Calculated properties

low-cristobalite SiO2(101) (single-silanol coverage: 4.9 nm⁻²), band of the S-H stretch of SH bonded to Hf (one mode per cell) at the reacting site after the step O-HfI3* + H2S → O-HfI2(SH)* + HI (earlier: HfI4 binds at O-H and loses I as HI), lateral cell size 1.6 nm²; PBEsol (remark: such values missed their lab check in r2SCAN+rVV10; the product may have lower forms); harmonic vibrational frequency 2564 cm^-1
(0001) face of beta-Si3N4 carrying 6.0 NH2 sites and 6.0 NH sites per nm², band of the rock of NH2 bonded to Si (3 modes per cell) at the reacting site before the step N-H* + SiPh(OMe)3 → N-SiPh(OMe)2* + MeOH, lateral cell size 1.5 nm²; r2SCAN+rVV10 (remark: such values missed their lab check in r2SCAN+rVV10); ω_harm (intensity-weighted mean) 875 cm^-1; harmonic frequency ω of the deuterated analog (D for H) 697 cm^-1
adsorbate-free Ru(0001), band of the symmetric Ru-C stretch of CH3 bonded to three Ru (one mode per cell) at the reacting site before the step Me* + H* → CH4 (earlier: CH4 dissociates at a bond to H), lateral cell size 1.0 nm²; rev-vdW-DF2 (remark: such values missed their lab check in r2SCAN+rVV10); harmonic vibrational frequency 379 cm^-1
adsorbate-free W(110), band of the antisymmetric deformation of CH3 bonded to N (the lower in wavenumber of 2 such; 2 modes per cell) at the reacting site after the step SiMe3(NMe2) → SiMe3* + NMe2*, lateral cell size 1.1 nm²; r2SCAN+rVV10 (remark: such values missed their lab check in r2SCAN+rVV10; the product may have lower forms); ω_harm (intensity-weighted mean) 1379 cm^-1; harmonic frequency ω of the deuterated analog (D for H) 987 cm^-1
Si(110) surface with all other sites capped by H, band of the umbrella of SiH3 bonded to Ge (mixed with the umbrella of SiH3 bonded to Si; one mode per cell) at the reacting site after the step Si2H6(g) → SiH3* + SiH3* (at two bonded surface atoms (bare Si and bare Ge)), lateral cell size 1.3 nm²; PBEsol (remark: the product may have lower forms); harmonic vibrational frequency 796 cm^-1
OH-terminated amorphous InGaZnO4 (6.9 OH nm⁻²), band of the Al-O stretch of O bonded to Al, Ga and In (mixed with the In-O stretch of O bonded to Al, Ga and In; one mode per cell) at the reacting site before the step O-AlMe(OiPr)* + H2O → O-Al(OH)(OiPr)* + CH4 (earlier: AlMe2(OiPr) monomer binds at O-H and loses Me as CH4), lateral cell size 1.2 nm²; PBEsol (remark: such values missed their lab check in r2SCAN+rVV10; one small patch, and a learned potential made the glass); harmonic vibrational frequency 716 cm^-1
adsorbate-free Ir(111), band of the bend of CH bonded to two C, Ir and Ru (mixed with the C-C stretch of CH bonded to two C and Ru; wag of CH2 bonded to C and Ir; the highest in wavenumber of 3 such; one mode per cell) at the reacting site after the step Ru(EtCp)2 → C14H17Ru* + H* (Ru(EtCp)2 dissociates at a C-H bond of an ethyl's CH3), lateral cell size 1.0 nm²; r2SCAN+rVV10 (remark: such values missed their lab check in r2SCAN+rVV10; the product may have lower forms); harmonic vibrational frequency 1165 cm^-1
wurtzite GaN, defect pair of a N vacancy and P substituting for N (VN–PN), charge +1, C1 symmetry, local vibrational mode: the 3rd highest of 3, mainly a stretch of Ga-P, in a phonon gap; r2SCAN (remark: its lab check passed, but had no case like this); harmonic frequency 449 cm^-1